## ordered Si0.125Ge0.875 [Pmm2], -0.5% biaxial strain in the (001) plane
PBE results
energy relative to the unstrained cell: 0.528 meV/atom
mean in-plane stress, positive in tension: -0.661 GPa

## CePdGa6 [P4/mmm], -3% biaxial strain in the (100) plane
r2SCAN results
energy relative to the unstrained cell: 16.69 meV/atom
mean in-plane stress, positive in tension: -5.159 GPa

## Bi2SbTe3 [P3m1], +2.4% uniaxial strain along [1-100]
PBE+D3(BJ) results
energy relative to the unstrained cell: 2.841 meV/atom
uniaxial stress, positive in tension: 1.178 GPa

## CoRhLu [Imma], +3% biaxial strain in the (001) plane
PET-OMat-S (machine-learned potential) results
energy relative to the unstrained cell: 13.92 meV/atom
mean in-plane stress, positive in tension: 4.424 GPa

## Mg4SnSiO8 [F-43m], +3% biaxial strain in the (001) plane, other dimensions held
rigid-ion Morse (force field) results
energy relative to the unstrained cell: 17.26 meV/atom
mean in-plane stress, positive in tension: 7.745 GPa

## BC2N [P222_1], -2.4% biaxial strain in the (010) plane, other dimensions held
PET-MAD-S 1.6 (machine-learned potential) results
energy relative to the unstrained cell: 21.10 meV/atom
mean in-plane stress, positive in tension: -25.38 GPa

## stannite-type SnZnCu2Se4, -3% uniaxial strain along [001], other dimensions held
PET-OMat-S (machine-learned potential) results
energy relative to the unstrained cell: 5.195 meV/atom
uniaxial stress, positive in tension: -2.349 GPa

## ordered AlP0.4As0.6 [R3m], +1% biaxial strain in the (0001) plane, other dimensions held
PET-OMat-S (machine-learned potential) results
energy relative to the unstrained cell: 2.415 meV/atom
mean in-plane stress, positive in tension: 1.714 GPa

## paraelectric NbLiO3, +3% biaxial strain in the (0001) plane, other dimensions held
PET-OMAD-S (machine-learned potential) results
energy relative to the unstrained cell: 17.83 meV/atom
mean in-plane stress, positive in tension: 8.262 GPa

## NiPtSi2 [Pmn2_1], -1% uniaxial strain along [010]
SevenNet-0 (machine-learned potential) results
energy relative to the unstrained cell: 0.438 meV/atom
uniaxial stress, positive in tension: -1.022 GPa

## Ge2Si [I-4m2], -1% biaxial strain in the (001) plane
r2SCAN results
energy relative to the unstrained cell: 2.370 meV/atom
mean in-plane stress, positive in tension: -1.636 GPa

## rhombohedral TiBaO3, +1.5% uniaxial strain along [0001]
SevenNet-0 (machine-learned potential) results
energy relative to the unstrained cell: 1.603 meV/atom
uniaxial stress, positive in tension: 2.474 GPa

## cubic TiSrO3 [Pm-3m], +2% biaxial strain in the (001) plane, other dimensions held
LDA results
energy relative to the unstrained cell: 12.59 meV/atom
mean in-plane stress, positive in tension: 8.730 GPa

## ordered Cd0.25Zn0.75O [Cm], +2.25% biaxial strain in the (001) plane, other dimensions held
PBE results
remark: doubtful
energy relative to the unstrained cell: 9.981 meV/atom

## MoW2Si6 [C222], +1% uniaxial strain along [001], other dimensions held
CHGNet 0.3.0 (machine-learned potential) results
energy relative to the unstrained cell: 0.925 meV/atom
uniaxial stress, positive in tension: 2.226 GPa

## Al4Ni3 [C2/m], -1.2% biaxial strain in the (100) plane
PET-OMAD-S (machine-learned potential) results
energy relative to the unstrained cell: 2.114 meV/atom
mean in-plane stress, positive in tension: -1.963 GPa

## SnGeS2TeSe, sheet, +1% uniaxial strain in its plane, at right angles to a shortest lattice vector
PBE results
energy relative to the unstrained cell: 0.713 meV/atom
uniaxial stress, positive in tension: 0.548 N/m

## ordered In0.5Al0.5N [P3m1], +0.5% biaxial strain in the (0001) plane
PBE+D3 results
energy relative to the unstrained cell: 0.528 meV/atom
mean in-plane stress, positive in tension: 1.524 GPa

## zinc-blende InP [F-43m], -1% uniaxial strain along [111]
GFN1-xTB (tight binding) results
energy relative to the unstrained cell: 0.693 meV/atom
uniaxial stress, positive in tension: -0.848 GPa

## ordered Si0.5Sn0.5 [R-3m], +1% biaxial strain in the (11-20) plane
PBEsol results
energy relative to the unstrained cell: 2.165 meV/atom
mean in-plane stress, positive in tension: 1.292 GPa

## ordered Ge0.5Si0.5O2 [Cmmm], +0.75% uniaxial strain along [100]
PET-MAD-S 1.6+D3(BJ) (machine-learned potential) results
energy relative to the unstrained cell: 0.748 meV/atom
uniaxial stress, positive in tension: 3.707 GPa

## Sn2Cu3Ag3 [Pmm2], +1.5% shear strain between [010] and [100]
PET-OMAD-S (machine-learned potential) results
energy relative to the unstrained cell: 0.282 meV/atom
shear stress: 0.427 GPa

## PdCoGe2 [P2_1], -1% biaxial strain in the (001) plane
SevenNet-l3i5 (machine-learned potential) results
energy relative to the unstrained cell: 0.533 meV/atom
mean in-plane stress, positive in tension: -0.633 GPa

## GaAlPSb [R3m], -1.5% biaxial strain in the (0001) plane
PBEsol results
energy relative to the unstrained cell: 4.585 meV/atom
mean in-plane stress, positive in tension: -2.065 GPa